Crystal, Symmetry, System, Functional, Remark, Static dielectric constant ε_0, measured
rock-salt LiCl, Fm-3m, -, PBEsol, -, 11.4, static permittivity = 11.1
AlGaN2, "Pmn2_1, No. 31", under an applied pressure of 6 GPa, PBEsol, -, 9.1, -
Mg4SnSiO8, P3m1, on the lattice of Mg4GeSiO8, PBEsol, -, 9.2, -
Ga3AlO6, "R3, No. 146", +3% isotropic strain within the (0001) plane, PBE, -, 17.4, -
Mo2GaLiO8, "P-1, No. 2", -3.6% isotropic strain within the (010) plane, r²SCAN, -, 10.2, -
ScSbO4, "Cmmm, No. 65", +3.6% [001]/[010] shear strain, PBE, -, 15.3, -
BC2N, "P222_1, No. 17", uniaxial [001] strain of +1%, PBEsol, -, 6.7, -
NaKH2S2, "Pm, No. 6", -1.5% biaxial (001) strain at constant perpendicular cell length, r²SCAN, -, 10.0, -
AgYCs2F6, "Fm-3m, No. 225", +4.5% biaxial (110) strain at constant perpendicular cell length, r²SCAN, -, 16.3, -
Ba2ZrSnO6, Fm-3m, on the lattice of Ba2TiSnO6, PBEsol, -, 21.8, -
MgCd5S5Se, "P31m, No. 157", -, PBEsol, doubtful, 9.2, -
AlScN2, "C2/m, No. 12", -, PBEsol, -, 41.2, -
MgZnSe2, P3m1, -, PBEsol, -, 8.7, -
cotunnite-type BaH2, -, "+2.4% strain along [100], no Poisson relaxation", PBEsol, -, 10.8, -
AlGa3P4, "Pmm2, No. 25", -, PBEsol, -, 12.1, -
orthorhombic CaCl2, "Pnnm, No. 58", +2.4% biaxial (010) strain at constant perpendicular cell length, PBE, -, 7.5, "unstrained CaCl2 (deformed rutile, Pnnm): static permittivity = 10.5"
NbLiCl6, "R-3, No. 148", -, PBEsol, -, 15.8, -
anti-Ruddlesden-Popper Ca4Sb2O, -, +0.8% isotropic strain within the (001) plane, PBEsol, doubtful, 26.1, -
AgCs2SbCl6 double perovskite, "Fm-3m, No. 225", +3.6% [110]/[001] shear strain, PBEsol, -, 12.9, -
Ti2SrBaO6, "Cm, No. 8", +3% isotropic strain within the (001) plane, r²SCAN, -, 42.8, "unstrained Ba0.5Sr0.5TiO3 (alloy, Pm-3m): static permittivity = 1994 (ceramic, 298 K, at 100 MHz)"
ZnSiN2, "R3m, No. 160", under an applied pressure of 3 GPa, PBE+D3(BJ), doubtful, 10.5, -
MgZnO2, R-3m, +1% biaxial strain in the (0001) plane, PBE, -, 19.6, -
AlGaSc2O6, "R3, No. 146", -, PBEsol, -, 17.3, -
NaTaN2, R-3m, -, PBEsol, -, 393.3, -